First-principles data

Within rev-vdW-DF2, the band of the symmetric Mo-O stretch of O bonded to Mo and W (one mode per cell) at the reacting site after the step MoO2Cl2 → MoO2Cl* + Cl* on clean (001) surface of WO3 in the monoclinic phase (1.1 nm² per periodic cell) (remark: the product may have lower forms) is found to have an average interatomic distance in the bonds that stretch of 1.749 angstrom.

The band of the O-H stretch of OH bonded to Si (2 modes per cell) at the reacting site before the step O-H* + O-Ru(C5H5)* → (O)2Ru* + CpH (earlier: RuCp2 binds at O-H and loses Cp as CpH) on amorphous SiO2 with a surface OH density of 4.1 nm⁻² (1.5 nm² per periodic cell) was studied in r²SCAN+rVV10 (remark: one small patch, and a learned potential made the glass), where its average interatomic distance in the bonds that stretch equals 0.960 angstrom and its Cartesian force constant of the bonded pair projected onto the bond axis equals 50.6 eV/Å².

Within DFT-PBEsol, the band of the symmetric Si-C stretch of CH3 bonded to Si (one mode per cell) at the reacting site before the step O-H* + O-SiMe2(NMe2)* → (O)2SiMe2* + HNMe2 (earlier: SiMe2(NMe2)2 binds at O-H and loses NMe2 as HNMe2) on amorphous InGaZnO4 with 6.9 OH per nm² (1.2 nm² cell) (remark: one small patch, and a learned potential made the glass) is found to have an average interatomic distance in the bonds that stretch of 1.862 angstrom.

Within DFT-PBEsol, the band of the antisymmetric C-H stretch of CH3 bonded to three Ru (one mode per cell) at the reacting site after the step AlMe3 → AlMe2* + Me* on Ru(0001), with a quarter layer of O in hcp hollows (2×2) (1.0 nm² per periodic cell) (remark: the product may have lower forms) is found to have an average interatomic distance in the bonds that stretch of 1.111 angstrom.

Within DFT-PBEsol, the band of the Hf-O stretch of OH bonded to two Hf (mixed with the bend of OH bonded to two Hf; 2 modes per cell) at the reacting site after the step O-H* + TaCl5 → O-TaCl4* + HCl on OH-covered monoclinic HfO2(-111) (2.3 terminal OH nm⁻², 2.3 bridging OH nm⁻²) (1.3 nm² per periodic cell) (remark: the product may have lower forms) is found to have an average interatomic distance in the bonds that stretch of 2.092 angstrom.

The band of the antisymmetric Ge-H stretch of GeH2 bonded to two Ge (one mode per cell) at the reacting site after the step Ge2H6(g) → Ge2H5* + H* (at the two atoms of one dimer (bare Ge and bare Ge)) on Si(001)-(2×1) slab with the remaining surface sites passivated by hydrogen (2.4 nm² per periodic cell) was studied in DFT-PBEsol (remark: the product may have lower forms), where its average interatomic distance in the bonds that stretch equals 1.540 angstrom.

The band of the symmetric Mo-C stretch of C bonded to three Mo, O and W (mixed with the skeletal bend at C bonded to three Mo, O and W; the higher in wavenumber of 2 such; one mode per cell) at the reacting site after the step W(CO)6 → W(CO)5* + CO* on bare molybdenum (110) substrate (1.1 nm² per periodic cell) was studied in DFT-PBEsol (remark: the product may have lower forms), where its average interatomic distance in the bonds that stretch equals 2.228 angstrom.

The band of the Al-O stretch of OH bonded to two Al and Ru (one mode per cell) at the reacting site after the step Ru(chd)(CO)3 → Ru(chd)(CO)2* + CO (chd = 1,3-cyclohexadiene) on hydroxylated α-Al2O3(0001) with a bridging OH density of 15.3 nm⁻² (1.4 nm² per periodic cell) was studied in r²SCAN+rVV10 (remark: the product may have lower forms), where its average interatomic distance in the bonds that stretch equals 1.865 angstrom and its Cartesian force constant of the bonded pair projected onto the bond axis equals 7.3 eV/Å².